DFT results

compound  symmetry  case  theory  remark  result
monoclinic HfO2  -  tellurium incorporated on the oxygen sublattice (Te_O), O site, CN = 3 (Hf), d_avg = 2.08 Å, M = 1 μB (q = +3), 0 μB (q = +2), metastable at q = +3  HISS  it has rearranged away from the named sites; one charge is never the lowest (negative U); such values missed their lab check  vertical transition energy for radiative electron capture, initial charge state +3 3.11 eV; vertical absorption energy for exciting an electron from the defect at charge +2 to the conduction band 5.26 eV
Ti(NH3)Br adsorbed on the N/Ti-terminated TiN(100) surface  -  -  rev-vdW-DF2  this method missed its lab check  formation energy (reference phases: Ti(s), HBr(g), NH3(g), H2(g)) -1.89 eV
InP  F-43m  pure shear stress on the (111) plane in the [1-10] direction  RPBE  the same calculation in r2SCAN missed its lab check  ideal shear strength (first maximum of the true stress) 4.99 GPa
InGaZnO4 (amorphous, quench rate = 3 K/ps)  -  O atom (bonded to 3 In and 1 Zn at 1.97 to 2.29 Å), pristine, quenched model 1  HSE06 on r²SCAN geometries  such values missed their lab check; a learned potential made the glass  ¹⁷O quadrupole coupling constant (C_Q) 1.70 MHz
(Mg, Sn)-codoped w-AlN with Mg on 25% and Sn on 25% of cation sites  -  fully relaxed, single Al24Mg12Sn12N48 SQS  r²SCAN+rVV10  -  open-circuit LA velocity along c, vL^D 8.35 km/s
interstitial O at the (10 -6 -4 1)/(8 -6 -2 -9) asymmetric grain boundary (70°) of hcp Ru  -  137 sites prescreened with a machine-learned potential, this one at rank 11 from the most stable, 0.99 solute atoms per square nanometre  DFT-r2SCAN  -  minimum O–Ru separation 2.01 angstrom; q_Bader(O solute) -0.99 e; oxygen solute atomic volume from Voronoi tessellation 11.8 Å^3
LiF  Fm-3m  (110) cleavage, separated between two adjacent mixed Li–F layers, originally 1.41 Å apart  DFT-r2SCAN  -  cohesive stress at a rigid separation of 1.05 Å 11.2 GPa; cohesive stress at a rigid separation of 1.4 Å 7.26 GPa; cohesive stress at a rigid separation of 1.9 Å 3.85 GPa; cohesive stress at a rigid separation of 2.6 Å 1.09 GPa; cohesive stress at a rigid separation of 3.6 Å 0.48 GPa
clean monoclinic ZrO2(-111)  -  ordered monolayer of the carboxylic acid C5H10O2 (R-COOH → RCOO* + H*, R = butyl, H* on a surface anion), 4.51 molecules/nm², 2 per cell  optB88-vdW on rev-vdW-DF2 geometries  not checked against measurements  monolayer formation energy per molecule from the uncoated substrate and the vapor (negative values favorable) -2.30 eV
diamond cubic Si  -  substitutional rhodium impurity (Rh_Si), 0 charge state, S = 1/2, near-C3v symmetry  PBEsol on HSE06 geometries  sensitive to the k-mesh  sum of Rh atomic spin populations 0.16 electrons; sum of Si atomic spin populations 0.84 electrons
C15 Al2Sc  -  -  DFT-r2SCAN  not checked against measurements  open-sheet share of the Fermi surface area 86 %; Sh,closed/SFS (area ratio, closed hole pockets to total Fermi surface) 15 %
TiAl3  I4/mmm  boron diffusing interstitially, along [001], the slowest diffusion direction  r²SCAN + harmonic transition-state theory  not checked against measurements  log10 diffusivity (m²/s, T = 100 °C) -32.3; log10 diffusivity (m²/s, T = 400 °C) -20.2; log10 diffusivity (m²/s, T = 800 °C) -14.6; Arrhenius activation energy Ea of diffusion at 400 °C 2.01 eV; common logarithm of the diffusion frequency factor D₀ in m²/s at 400 °C -5.1
Cr–Ga pair (neutral atoms, isolated)  -  best candidate found for the electronic ground state  scalar-relativistic r²SCAN  -  highest occupied one-electron energy level at an internuclear separation of 2 Å -3.55 eV; highest occupied one-electron energy level at an internuclear separation of 2.2 Å -3.36 eV; highest occupied one-electron energy level at an internuclear separation of 2.4 Å -3.62 eV
dissociative electron capture by gaseous Hf(SH)3 to form the Hf(SH)2⁻ anion and neutral SH  -  -  B2GP-PLYP-D3(BJ)//ωB97X-D3(BJ)  not checked against measurements  thermodynamic threshold (T = 0 K) 2.71 eV
F⁻ production by DEA to gas-phase CoF2Cl with CoFCl as the neutral fragment  -  -  r²SCAN-D4//ωB97X-D3(BJ)  not checked against measurements  thermodynamic threshold (T = 0 K) 0.42 eV
Ir(111) slab with a p(2×2) array of O adatoms in threefold fcc positions (¼ monolayer)  -  surface Ir atom (bonded to H and 9 Ir; 1.2 Å below the adsorbate-free surface's top heavy atom) beside reacted B2H6 (split into B2H4 (on Ir and O) and 2 × H (on Ir)), surface concentration Γ = 0.98 nm⁻²  r²SCAN ΔSCF on r²SCAN+rVV10 geometries  its lab check passed, but had no case like this; other products may be lower  Ir 4f7/2 core-level binding energy relative to EF (calibrated against one experimental peak) 60.41 eV; Ir 4f7/2 BE shift from the substrate signal -0.40 eV; initial-state contribution to the Ir 4f7/2 core-level shift relative to the substrate peak -0.57 eV; Ir 4f7/2 final-state shift vs. the substrate line 0.17 eV
5-layer stack of WS2 in AbA BcB CbC BcB CbC stacking  -  stacking listed bottom to top, anions in uppercase  optB86b-vdW  not checked against measurements  VBM relative to the vacuum level above -5.344 eV; conduction-band minimum (CBM) measured from the upper-surface vacuum level -4.248 eV